Calculated properties

According to HSE06, a Ga vacancy near the SiO2 interface on both polar faces of Al0.25Ga0.75N (3.2 Å into the Al0.25Ga0.75N from interface 1, the metal face, (0001), of Al0.25Ga0.75N against SiO2, site bonded to 4 N) (remark: one site in one model; not converged with the cell's size; this method missed its lab check) has a transition level above valence band of Al0.25Ga0.75N (-2/-3) of 2.86 eV, a transition level below conduction band of Al0.25Ga0.75N (-2/-3) of 0.86 eV, a transition level above valence band of amorphous SiO2 (-2/-3) of 3.80 eV and a transition level below conduction band of amorphous SiO2 (-2/-3) of 3.67 eV.
At the TASK level, V_Al near the interfaces of Si3N4 on polar-terminated Al0.25Ga0.75N (5.8 Å into the Al0.25Ga0.75N from interface 1, the metal face, (0001), of Al0.25Ga0.75N against Si3N4, site bonded to 4 N) (remark: one site in one model; one charge is only metastable; the defect moves or rebonds away from this site; a broken-symmetry spin state; the same calculation in HSE06 missed its lab check) shows a transition level above valence band of Al0.25Ga0.75N (+2/+1) of -0.34 eV.